otherwise H-terminated Si(001)-(2×1) with rebonded SB steps, reaction SiH2Cl2(g) → SiHCl2* + H* (dissociative adsorption) at two neighbouring rebonded atoms at a step's foot (bare Si and bare Si), slab model with a 4.73 nm² lateral cell
functional: HSE06-D3(BJ)//r²SCAN+rVV10
remark: not checked against measurements
adsorption energy before reaction, E(adsorbed) − E(separated): -0.51 eV
reaction energy from separated reactants to product: -2.85 eV